Computed values

At the DFT-HSE06 level, monoclinic HfO2:Se (P21/c, Se on 6.25% of anion sites) (fully relaxed Hf32O60Se4 supercell) (remark: not checked against measurements) shows a calculated VBM–CBM gap (counting any defect levels) of 4.22 eV.

According to PBE0-D3(BJ)//ωB97X-D3(BJ), the abstraction B(CH3)3(g) + O(g) → B(CH2)(CH3)2(g) + OH(g) has a ΔH_r(T = 298 K) of -33.2 kJ mol⁻¹.

At the r²SCAN molecular dynamics level, one impact of a neutral 25 eV Ar atom on m-HfO2(-111) fluorinated to 18.3 F atoms/nm² (incident at 55° from the normal, on a line that passes 1.61 Å from F 1.2 Å above the top and 1.79 Å from F 0.3 Å above the top, slab at 0 K, at the moment of the greatest force on the projectile) (remark: one trajectory, not a mean) shows a F_net on the projectile of 20.6 eV/Å, a projectile distance to the closest fluorine atom of 1.66 angstrom, a depth of the impinging particle referenced to the topmost atom of the host (positive downwards) of -1.28 angstrom and an E_kin of the projectile of 8.34 eV.

According to r²SCAN+rVV10, Ti at an interstitial site (Ti_i) in CdI2-type hafnium disulfide (remark: a lower state may be missing; the spin is unsure) has a number of unpaired electrons (q = +3) of 1, a number of unpaired electrons (q = +2) of 2, a number of unpaired electrons (q = +1) of 1, an on-site magnetic moment of Ti in the +3 charge state, integrated over the PAW sphere of 0.68 Bohr magnetons, an on-site magnetic moment of Ti in the +2 charge state, integrated over the PAW sphere of 1.20 Bohr magnetons and an on-site magnetic moment of Ti in the +1 charge state, integrated over the PAW sphere of 0.82 Bohr magnetons.

According to DFT-HSE06, an undercoordinated Ge site (one dangling bond, three bonds to Ge) occupied by Sb instead of Ge near the interface between a film of GeO2 and its Ge(001) substrate (located in Ge, interface 2 at a distance of 1.4 Å) (remark: one site in one model; shallow levels aren't counted) has a Fermi-level-independent charge state within the band gap of Ge of 0.00 e.

According to r²SCAN+rVV10, the reaction Hf-N + HCl → Hf-Cl + H-N of one molecule with one Hf-N bond in amorphous Hf2Si2O5N2 (at one 2.17 Å bond picked as typical, with the attacked Hf bonded to 3 N and 5 O, and the leaving N to 1 Si and 3 Hf at angles of 90°, 109° and 125° to the bond) (remark: this method missed its lab check on reaction energies; a learned potential made the glass; other bonds change too; the search is unsure in glasses with a metal; the molecule falls apart with no barrier; the attacked bond doesn't fully break) has an energy change on reaction, starting from the free gas and the gas-free glass (negative when favoured) of 1.48 eV.

According to harmonic transition-state theory on rev-vdW-DF2, SiH2Cl2* dissociation to SiH2Cl* + Cl* on the (112) face of Si-terminated tetragonal WSi2 carrying 4.0 N(CH3)2 per nm² (1.24 nm² of surface per periodic cell) (remark: this method missed its lab check on clean surfaces' barriers; the barrier may be too high, as the path starts above the reactants' lowest state) has a log10 of the rate constant of the forward reaction in s⁻¹ at 200 °C of 0.6, a log10 of the rate constant of the forward reaction in s⁻¹ at 300 °C of 2.5, a log10 of the rate constant of the forward reaction in s⁻¹ at 400 °C of 3.8, a log10 of the site-normalized backward rate constant in s⁻¹ at unit coverages, 300 °C of -3.0 and a log10 of the unblocked reaction probability per gas-surface encounter at 300 °C (no blocking by the layer) of -11.0.

According to r²SCAN-D4//ωB97X-D3(BJ), SiH(CH3)3 + SiCl2 → CH3Si(CH3)2SiHCl2 (insertion, gas phase) has a ΔH_r(T = 298 K) of -157.3 kJ mol⁻¹.

At the DFT-HSE06 level, Ir replacing Ga (Ir_Ga) in cubic gallium arsenide (ground-state configuration in each charge state) (remark: the spin is unsure) shows a ΔV_rel (q = -1, E_F = E_V) of -1.1 Å^3, a ΔV_rel (q = -1, E_F = E_C) of -19.9 Å^3, a strain derivative of the defect formation energy, dE_f/dε, for biaxial tension in the (001) plane, q = -1, E_F at the VBM of 6 meV/% and a dE^f/dε under [110] uniaxial tension, charge state -1, E_F = E_V of 3 meV/%.

According to r²SCAN+rVV10 with HSE06 band edges, Ir replacing Pb (Ir_Pb) in galena (lead sulfide) [Fm-3m, #225] (μ_i = μ_i(pure element) for every species) (remark: not checked against measurements) has an E_form (E_F at midgap) of 2.40 eV and a lowest-formation-energy charge state at midgap of 1 e.

According to r²SCAN on r²SCAN+rVV10 geometries, the reaction In-O + HF → In-F + H-O of one molecule with one In-O bond in amorphous InGaZnO4 (at one 2.12 Å bond picked for a low transition state, with the attacked In bonded to 6 O, and the leaving O to 1 Zn and 2 In at angles of 116° and 138° to the bond) (remark: the same calculation in r2SCAN+rVV10 missed its lab check on reaction energies; a learned potential made the glass; other bonds change too; the search is unsure in glasses with a metal; the molecule falls apart with no barrier; the attacked bond doesn't fully break) has an energy change on reaction, starting from the free gas and the gas-free glass (negative when favoured) of -0.86 eV.

At the PBE0-D3(BJ)/SMD//B3LYP-D4 level, the wet-etch step in which aqueous F⁻ breaks the Si-Ge bond of the SiGe cluster model Si(GeH3)(OH)2-GeH3 (etchant 1 mol dm⁻³, 1 additional explicit solvent water, associative mechanism) (remark: this method missed its lab check; with so few waters the separated reactants lie too high, so the etchant seems too reactive) shows a relative Gibbs energy of the post-reaction complex (25 °C, separated reactants as zero) of -79.9 kJ mol⁻¹.